We ran BEEF-vdW on a neutral niobium-on-iron antisite (site 2 of 3) in rhombohedral Ta2NbFe9 [R-3m] (36-atom cell, from the pure elements) (remark: doubtful: it includes the strain energy of another functional's geometry) and found that its defect formation energy is 0.58 eV. We ran MS0 on a neutral I vacancy (site 4 of 5) in AgHg2I5 [P1] (32-atom cell, from the pure elements) (remark: doubtful: it includes the strain energy of another functional's geometry) and found that its defect formation energy is 1.47 eV. We ran DFT-HSE06 on a neutral zinc vacancy defect (next to 6 Hf, 3 In and 2 Zn) in orthorhombic Hf2Zn3In [Fmmm] (36-atom cell, from the pure elements) (remark: doubtful: it includes the strain energy of another functional's geometry) and found that its defect formation energy is 2.03 eV. When a neutral Al-on-Pt antisite in TiPtCuAl [F-43m] (32-atom cell, from the pure elements) is calculated with rev-vdW-DF2 (remark: doubtful: it includes the strain energy of another functional's geometry), the defect formation energy is 2.37 eV. We ran DFT-HSE06 on a neutral Al-on-Sc antisite (site 2 of 2) in YSc3Al2N6 [C2/m] (36-atom cell, from the pure elements) (remark: doubtful: it includes the strain energy of another functional's geometry) and found that its defect formation energy is 2.18 eV. When a neutral oxygen vacancy defect (2-fold site) in rhombohedral Sr3Ta2O8 [R-3m] (52-atom cell, from the pure elements) is calculated with r2SCAN+rVV10, the defect formation energy is 5.81 eV. When a neutral oxygen interstitial in triclinic MgAuSe2O6 [P-1] (30-atom cell, from the pure elements) is calculated with DFT-HSE06 (remark: doubtful: it includes the strain energy of another functional's geometry), the defect formation energy is -0.80 eV. We ran DFT-HSE06 on a neutral Bi-on-Rh antisite in RhAu2Bi4 [C2/m] (28-atom cell, from the pure elements) (remark: doubtful: it includes the strain energy of another functional's geometry) and found that its defect formation energy is 2.05 eV. We ran DFT (LDA) on a neutral zinc vacancy defect (site 2 of 4) in monoclinic Cd3Zn4S7 [Cm] (28-atom cell, from the pure elements) (remark: doubtful: it includes the strain energy of another functional's geometry) and found that its defect formation energy is 4.27 eV. We ran DFT-PBEsol on a neutral xenon interstitial in hexagonal La5Pb3Se [P6_3/mcm] (36-atom cell, from the pure elements) and found that its defect formation energy is 3.88 eV. When a neutral molybdenum vacancy defect (site 4 of 7) in triclinic Ta2Mo13 [P-1] (30-atom cell, Mo-rich) is calculated with DFT-PBEsol, the defect formation energy is 3.51 eV. We ran DFT-r2SCAN on a neutral gallium vacancy defect (site 2 of 6) in monoclinic Ga6Al2As3Sb5 [Pm] (32-atom cell, from the pure elements) (remark: doubtful: it includes the strain energy of another functional's geometry) and found that its defect formation energy is 2.46 eV.